Simulation summary

orthorhombic κ-Ga2O3 by r²SCAN => dominant Raman mode frequency 413 1/cm, integrated intensity of the strongest Raman line as a percentage of the total 8, scattering efficiency of the most intense Raman band 7.0 ×10⁻⁹ per cm per sr, total Raman scattering efficiency S 93 ×10⁻⁹ per cm per sr, mean optical dielectric constant 3.88; vs expt.: Ga2O3 (C2/m): electronic permittivity = 3.61
Zn3GaB6PO12 in No. 160 by r²SCAN => dominant Raman mode frequency 178 1/cm, integrated intensity of the strongest Raman line as a percentage of the total 11, scattering efficiency of the most intense Raman band 9.9 ×10⁻⁹ per cm per sr, total Raman scattering efficiency S 88 ×10⁻⁹ per cm per sr, mean optical dielectric constant 3.49
Be2SnGeP4 in No. 82 by r²SCAN => dominant Raman mode frequency 326 1/cm, integrated intensity of the strongest Raman line as a percentage of the total 38, scattering efficiency of the most intense Raman band 6400 ×10⁻⁹ per cm per sr, total Raman scattering efficiency S 17000 ×10⁻⁹ per cm per sr, mean optical dielectric constant 9.74
strontium palladium fluoride (SrPdF4) in No. 140 by r²SCAN => dominant Raman mode frequency 509 1/cm, integrated intensity of the strongest Raman line as a percentage of the total 44, scattering efficiency of the most intense Raman band 110 ×10⁻⁹ per cm per sr, total Raman scattering efficiency S 240 ×10⁻⁹ per cm per sr, mean optical dielectric constant 2.63